{"formula": "interstitial H near the interface of orthorhombic HfO2(100) on amorphous SiO2", "case": "2.8 Å into the amorphous SiO2 from interface 2, bonded to 1 O at charge +1, bonded to 1 Hf + 1 Si at charge -1", "xc": "TASK", "remark": "one site in one model; its depth differs with its charge; the same calculation in HSE06 missed its lab check", "(+1/-1) charge transition level above the VBM of orthorhombic HfO2 [eV]": 3.76}